DFT results

crystal & space group & case & functional & remark & result \\
\hline
cubic indium phosphide & F-43m, No. 216 & Ga_P at the P core of the 90° Shockley partial dislocation, Burgers vector 1/6⟨112⟩, line along ⟨110⟩, glide plane (111), core structure: glide set, with the double-period reconstruction, one defect per 16.7 Å of line & HSE06 on r2SCAN geometries & the same calculation in r2SCAN missed its lab check in Si & binding energy to the dislocation (positive = attractive) at a Fermi level 0.55 eV above the VBM 1.91 eV; binding energy to the dislocation (positive = attractive) at a Fermi level 1.35 eV above the VBM 2.06 eV \\
BAs & F-43m & interstitial Li at the As core of the 30° Shockley partial, Burgers vector 1/6⟨112⟩, line along ⟨110⟩, glide plane (111), core structure: glide set, with its core atoms paired along the line, one defect per 13.5 Å of line & HSE06 on r2SCAN geometries & the same calculation in r2SCAN missed its lab check in Si; the core shifts or is rebuilt, so it depends on the defects' spacing; includes the potential of a charged line, which depends on the cell & segregation energy from the bulk (charge state +1) to the dislocation core (charge state -1), Fermi level at mid-gap, sign chosen so that positive means attraction 0.93 eV; defect–dislocation binding energy for q = +1, positive for attraction 0.15 eV \\
cubic tantalum & Im-3m, No. 229 & Ta-site V impurity at the screw dislocation (b = 1/2⟨111⟩), dislocation with b = 1/2⟨111⟩ lying along ⟨111⟩, defect–image distance 8.5 Å along the line & r2SCAN on PBEsol geometries & this method missed its lab check & dislocation binding energy E_b (E_b > 0 means attraction) 0.06 eV \\
cubic gallium arsenide & F-43m, No. 216 & Ni_Ga at the Ga core of the 90° Shockley partial dislocation, Burgers vector 1/6⟨112⟩, line along ⟨110⟩, glide plane (111), core structure: glide set, with the double-period reconstruction, one defect per 16.0 Å of line & HSE06 on r2SCAN geometries & the same calculation in r2SCAN missed its lab check in Si & segregation energy from the bulk (charge state -1) to the dislocation core (charge state 0), Fermi level at mid-gap, sign chosen so that positive means attraction 0.57 eV; defect–dislocation binding energy for q = 0, positive for attraction 1.15 eV \\
cubic aluminum antimonide & F-43m, No. 216 & Sb on Al's site at the Sb core of the 90° Shockley partial, Burgers vector 1/6⟨112⟩, line along ⟨110⟩, glide plane (111), core structure: glide set, with the double-period reconstruction, one defect per 17.5 Å of line & HSE06 on r2SCAN geometries & the same calculation in r2SCAN missed its lab check in Si; includes the potential of a charged line, which depends on the cell & segregation energy from the bulk (charge state +1) to the dislocation core (charge state -2), Fermi level at mid-gap, sign chosen so that positive means attraction 1.41 eV; defect–dislocation binding energy for q = -2, positive for attraction 3.09 eV \\
hexagonal gallium nitride & P6_3mc, No. 186 & interstitial O at the core of the pure screw threading dislocation with b = [0001], b = [0001], line direction [0001], lowest-energy core found, one defect every 10.4 Å along the line & dielectric-dependent r2SCAN hybrid on r2SCAN geometries & the same calculation in r2SCAN missed its lab check in Si; the core shifts or is rebuilt, so it depends on the defects' spacing & segregation energy from the bulk (charge state 0) to the dislocation core (charge state +2), Fermi level at mid-gap, sign chosen so that positive means attraction 4.03 eV \\
SiC & P63mc & Mo on Si's site at the C core of the basal 30° Shockley partial, 4H polytype, Burgers vector 1/3⟨1-100⟩, line along ⟨11-20⟩, glide plane (0001), core structure: glide set, with its core atoms paired along the line, one defect per 12.3 Å of line & HSE06 on r2SCAN geometries & the same calculation in r2SCAN missed its lab check in Si & defect–dislocation binding energy for q = 0, positive for attraction 0.90 eV; defect–dislocation binding energy for q = +1, positive for attraction 0.83 eV \\
hexagonal aluminum nitride & P6_3mc, No. 186 & Li_i at a perfect screw dislocation on the basal plane, Burgers vector 1/3⟨11-20⟩, line along ⟨11-20⟩, core structure: shuffle set, in the middle of a six-membered ring, one defect per 12.4 Å of line & dielectric-dependent r2SCAN hybrid on r2SCAN geometries & the same calculation in r2SCAN missed its lab check in Si & defect–dislocation binding energy for q = +1, positive for attraction 0.25 eV \\
cubic silicon & Fd-3m, No. 227 & rhenium replacing silicon at the Frank partial dislocation bordering an inserted extra plane, Burgers vector 1/3⟨111⟩, line along ⟨110⟩, fault plane (111), core structure: 5/7 ring, with every atom fourfold, one defect per 15.4 Å of line & r²SCAN & this method missed its lab check & binding energy to the dislocation (positive = attractive) at a Fermi level 0.16 eV above the VBM 1.40 eV; binding energy to the dislocation (positive = attractive) at a Fermi level 0.42 eV above the VBM 1.27 eV \\
cubic gallium phosphide & F-43m, No. 216 & Si_Ga at the Ga core of the 30° Shockley partial dislocation, Burgers vector 1/6⟨112⟩, line along ⟨110⟩, glide plane (111), core structure: glide set, with its core atoms paired along the line, one defect per 15.4 Å of line & HSE06 on r2SCAN geometries & the same calculation in r2SCAN missed its lab check in Si; includes the potential of a charged line, which depends on the cell & defect–dislocation binding energy for q = +1, positive for attraction 0.71 eV \\
cubic platinum & Fm-3m, No. 225 & Pt-site Ga impurity at the 60° dislocation (b = 1/2⟨110⟩), b = 1/2⟨110⟩, ξ ∥ ⟨110⟩, (111) glide plane, defect repeated periodically every 8.3 Å along the line & PBEsol & the same calculation in r2SCAN missed its lab check in other metals & dislocation binding energy E_b (E_b > 0 means attraction) 0.17 eV \\
cubic molybdenum & Im-3m, No. 229 & Mo-site Re impurity at the mixed dislocation (b = 1/2⟨111⟩, character angle 71°), b = 1/2⟨111⟩, ξ ∥ ⟨111⟩, (110) glide plane, defect repeated periodically every 8.1 Å along the line & r2SCAN on PBEsol geometries & this method missed its lab check in other metals & dislocation binding energy E_b (E_b > 0 means attraction) 0.23 eV \\